First-principles data

hydroxylated α-cristobalite SiO2(101) (single silanols, 4.9 OH/nm²), band of the symmetric C-H stretch of CH3 bonded to C (one mode per cell) at the reacting site after the step O-H* + Ru(EtCp)(dmpd) → O-Ru(EtCp)* + Hdmpd (dmpd = 2,4-dimethylpentadienyl), computational cell 1.6 nm² in area by r2SCAN+rVV10 (remark: such values missed their lab check in r2SCAN+rVV10; the product may have lower forms) → harmonic normal-mode frequency 3021 1/cm, anharmonic vibrational frequency in the Morse approximation 2892 1/cm, harmonic frequency of the deuterated isotopologue (D replacing H) 2170 1/cm
Si, tellurium–carbon defect pair (Te_Si–C_i), charge +2, C1 symmetry, local vibrational mode: the 3rd highest of 5, mostly of atoms other than the defect's C by HSE06 at r2SCAN's lattice → harmonic frequency calculated in the 64-atom host supercell with one k-point 569 1/cm
bare (-111) surface of monoclinic HfO2, band of the skeletal bend at Hf bonded to three Cl and two O (mixed with the antisymmetric Hf-O stretch of O bonded to four Hf; antisymmetric Hf-O stretch of O bonded to three Hf; the lower in wavenumber of 2 such; one mode per cell) at the reacting site after the step HfCl4 → HfCl3* + Cl*, computational cell 1.3 nm² in area by r2SCAN+rVV10 (remark: such values missed their lab check in r2SCAN+rVV10; the product may have lower forms; less sure, as it couples to atoms that were held) → harmonic normal-mode frequency 463 1/cm
zinc-blende SiGe [F-43m, no. 216], hydrogen–oxygen defect pair (H_i–O_i), an ordered alloy, charge -1, Cs symmetry, local vibrational mode: the highest of 8, mainly a stretch of Si-H by DFT (r2SCAN) (remark: rough, as the stretch pulls hard on its neighbours) → mode frequency (harmonic) 1513 1/cm, harmonic frequency calculated in the 64-atom host supercell with one k-point 1507 1/cm, harmonic wavenumber with deuterium substituted for the hydrogen atom of the defect 1083 1/cm
α-Al2O3(0001) (hydroxylated, bridging OH: 15.3 nm⁻²), band of the bend of OH bonded to two Al (mixed with the rock of CH3 bonded to Si; the 3rd highest in wavenumber of 3 such; 2 modes per cell) at the reacting site after the step O-H* + SiMe3Cl → O-SiMe3* + HCl, computational cell 1.4 nm² in area by HSE06-D3(BJ) (remark: such values missed their lab check in r2SCAN+rVV10; the product may have lower forms) → intensity-weighted band center in the harmonic approximation 803 1/cm
β-Si3N4 [P63/m], C on N's site next to O on N's site, charge 0, Cs symmetry, local vibrational mode: the only one, mainly a stretch of Si-C by RPBE at r2SCAN's lattice → mode frequency (harmonic) 1187 1/cm
AlN(10-10) with 1 ML NH2 atop surface Al and 1 ML H atop surface N (one per site), band of the N-H stretch of weakly hydrogen-bonded NH bonded to three Al (one mode per cell) at the reacting site after the step N-H* + HfCl4 → N-HfCl3* + HCl, computational cell 0.9 nm² in area by r2SCAN+rVV10 (remark: noisy force constants; the product may have lower forms) → harmonic normal-mode frequency 3337 1/cm, harmonic frequency of the deuterated isotopologue (D replacing H) 2436 1/cm
4H-SiC(0001) surface with each topmost Si atom terminated by one H, band of the symmetric C-H stretch of CH3 bonded to Si (3 modes per cell) at the reacting site after the step Si-H* + SiMe3(NMe2) → Si-SiMe3* + HNMe2, computational cell 1.0 nm² in area by rev-vdW-DF2 (remark: the product may have lower forms) → intensity-weighted band center in the harmonic approximation 2928 1/cm